Simulation summary

Calculations on a surface Zr atom (bonded to 6 O and H; 0.9 Å below the adsorbate-free surface's top heavy atom) beside intact adsorbed SiH3(NiPr2) on clean (-111) face of ZrO2 in the monoclinic phase (adsorbed at an areal density of 0.75/nm²) with HSE06 ΔSCF on r2SCAN+rVV10 geometries (remark: its lab check passed, but had no case like this; less sure for a transition metal in a compound) yield a core-level Zr 3d5/2 binding-energy shift (relative to the substrate's own line) of -0.42 eV.